Within optB86b-vdW, SrRu2SiP(100) surface (I4mm) (4.1 Å slab) is found to have a work function of 4.2 eV.
Ti2PBi(11-20) surface (P6_3/mmc) (9.1 Å slab) was studied in GGA-PBEsol, where its work function equals 4.2 eV.
A film, in (100) orientation, of Pt3Ni (roughly 8 Å in thickness, outermost Ni sites occupied by W) was studied in HSE (remark: doubtful: a missing or small moment may come from starting with too little spin, or none), where its work function equals 5.4 eV.
Within HISS, MgTi5(11-20) surface (P-6m2) (7.3 Å slab) is found to have a work function of 3.5 eV.
Within LDA, the (100) surface of BaAg3Sb2 (C2/m) (7.9 Å film) is found to have a work function of 3.4 eV.
Within r2SCAN+D3(BJ), the (110) surface of CaBi (P4/mmm) (13.1 Å film) is found to have a work function of 3.6 eV.
A film, in (110) orientation, of Fe4CoAl (~8 Å thick) was studied in HSE (remark: doubtful: the cells may be in different spin or electronic states, so their differences needn't come from the stated change), where its work function equals 4.6 eV.
La2NiAl4Ge2(101) surface (I4/mmm) (16.6 Å slab) was studied in r²SCAN, where its work function equals 3.5 eV.